BaHCl in P4/nmm | r2SCAN | ratio of bulk to shear moduli (K/G) 1.87 | longitudinal wave velocity 3.86 km s⁻¹ | speed of sound (transverse waves) 2.16 km s⁻¹ | Debye velocity 2.40 km s⁻¹ | Debye temp. 250 K | κ_min 0.56 W m⁻¹ K⁻¹